[B2GP-PLYP-D3(BJ)//ωB97X-D3(BJ)] negative-ion formation pathway Sn(CF3) + e⁻ → CF3⁻ + Sn in the gas phase (remark: not checked against measurements; an atom's spin-orbit lowering may be too small): thermochemical threshold energy at 0 K = 0.61 eV
[B2GP-PLYP-D3(BJ)//ωB97X-D3(BJ)] dissociation of an isolated SiH(OH) molecule into Si(OH) and H⁻ upon capture of a free electron (remark: not checked against measurements): thermochemical threshold energy at 0 K = 2.54 eV
[B2GP-PLYP-D3(BJ)//ωB97X-D3(BJ)] gas-phase ion-pair formation e⁻ + AlMe2I → AlMeI⁺ + CH3⁻ + e⁻ (remark: not checked against measurements): thermochemical threshold energy at 0 K = 10.09 eV
[CCSD(T)//ωB97X-D3(BJ)] dissociative electron ionization of gaseous InH3(CO) to InH3⁺ (as an ion–neutral complex), CO and 2 electrons (remark: not checked against measurements): thermochemical threshold energy at 0 K = 9.84 eV
[r²SCAN-D4//ωB97X-D3(BJ)] the gas-phase dissociative electron attachment e⁻ + PH2Br → PHBr⁻ + H (remark: not checked against measurements): thermochemical threshold energy at 0 K = 1.69 eV
[PBE0-D3(BJ)//ωB97X-D3(BJ)] gas-phase ion-pair formation e⁻ + NEtMe → NEt⁺ (rearranged) + CH3⁻ + e⁻, parent molecule: ethylmethylaminyl radical (remark: not checked against measurements): thermochemical threshold energy at 0 K = 10.08 eV
[r²SCAN-D4//ωB97X-D3(BJ)] gas-phase dissociative electron attachment e⁻ + SiH3(OEt) → SiH3⁻ + OEt (remark: not checked against measurements; a structure keeps a stray imaginary mode): thermochemical threshold energy at 0 K = 3.06 eV
[r²SCAN-D4//ωB97X-D3(BJ)] reaction HfCl3Br(g) + e⁻ → HfCl3⁺(g) + Br⁻(g) + e⁻ (remark: not checked against measurements): thermochemical threshold energy at 0 K = 9.02 eV
[ωB97M-V//ωB97X-D3(BJ)] gas-phase dissociative ionization e⁻ + GaCl2(dmp) → GaCl(dmp) + Cl⁺ + 2 e⁻, dmp: 3-dimethylaminopropyl (remark: not checked against measurements): thermochemical threshold energy at 0 K = 17.68 eV
[B2GP-PLYP-D3(BJ)//ωB97X-D3(BJ)] the gas-phase ion-pair formation e⁻ + ZrF4 → ZrF3⁺ + F⁻ + e⁻ (remark: not checked against measurements): thermochemical threshold energy at 0 K = 11.29 eV
[PBE0-D3(BJ)//ωB97X-D3(BJ)] gas-phase dissociative ionization e⁻ + Si(nBu)Cl2 → SiCl2⁺ + nBu + 2 e⁻ (remark: not checked against measurements): thermochemical threshold energy at 0 K = 11.51 eV
[CCSD(T)//ωB97X-D3(BJ)] gas-phase dissociative ionization e⁻ + GaMe(CF3) → GaMe⁺ + CF3 + 2 e⁻ (remark: not checked against measurements): thermochemical threshold energy at 0 K = 9.29 eV